Simulation summary

We ran LAK on r2SCAN geometries on a Ga atom (bonded to 5 O; to 6 O without the defect; 2.27 Å from the defect) at an O vacancy (charge +2; the missing O was bonded to 2 In and 1 Ga; nearest metals In at 2.3 Å, Ga at 2.3 Å, In at 2.4 Å, Ga at 3.2 Å and In at 3.4 Å) in amorphous indium-gallium oxide (3:1 In:Ga) (remark: such values missed their lab check; a learned potential made the glass; includes a lasting rearrangement of the glass) and found that its quadrupole coupling C_Q of ⁷¹Ga is -23.2 MHz.
We ran PBEsol on HSE06 geometries on the Sc–Si complex (Sc_{Hf}–Si_{Hf}) in o-hafnium oxide (Pca21) (charge -2, spin 1/2, about C1 symmetry, nucleus: Sc with 7 O at 2.13 to 2.35 Å, part of the defect, 3.25 Å from the atom with the most spin) (remark: not checked against measurements; the electron may be partly the host's own) and found that its quadrupole coupling eQVzz/h of ⁴⁵Sc is -9.66 MHz.
We ran r2SCAN on HSE06 geometries on Al on Zr's site next to N on O's site in HfZrO4 (Pc) (polar orthorhombic phase, Hf and Zr in alternate (001) planes, charge +1, spin 1/2, on the O site with 1 Hf and 2 Zr at a mean 2.11 Å, about C1 symmetry) and found that its net spin on all the Al atoms is -0.01 electrons, its net spin on all the Hf atoms is 0.00 electrons, its net spin on all the N atoms is 0.80 electrons, its net spin on all the O atoms is 0.19 electrons and its net spin on all the Zr atoms is 0.01 electrons.
We ran HSE06 on the Ga–Sc complex (Ga_{Zr}–Sc_{Zr}) in m-zirconia (charge -1, spin 1/2, about C1 symmetry, nucleus: Sc with 7 O at 2.06 to 2.29 Å, part of the defect, 2.29 Å from the atom with the most spin) (remark: not checked against measurements; this charge is never the stable one; the sign means little, as η is near 1) and found that its quadrupole coupling eQVzz/h of ⁴⁵Sc is -13.2 MHz and its field-gradient asymmetry η is 0.94.